Simulation summary

orthorhombic intermetallic AuPb2Sn2 in Ccc2 / MACE-MPA-0 (machine-learned potential) / enthalpy of formation: 0.0 eV atom⁻¹